Calculations on HfSnO₄ in Pmmm with PET-OMat-S (machine-learned potential) yield a lattice thermal conductivity at room temperature, averaged over x, y and z of 20.84 W/mK and an average lattice thermal conductivity of the isotopically pure crystal at room temperature of 21.26 W/mK.
Calculations on monoclinic InSe (+2.25% shear strain between [010] and [100]) with optB88-vdW yield an energy relative to the unstrained structure of 0.912 meV per atom and a τ of 0.466 GPa.
With BEEF-vdW, we obtain for SnSb₂Te₄ in R3̄m (+1.2% biaxial strain in the (0001) plane) a wavenumber of the lowest-lying optical phonon at the Brillouin zone centre (negative if imaginary) of 16.20 cm⁻¹.
With r2SCAN+rVV10, we obtain for Ba2SnMnO6 in Fm-3m (remark: not the ground state) a calculated electronic band gap of 0.57 eV.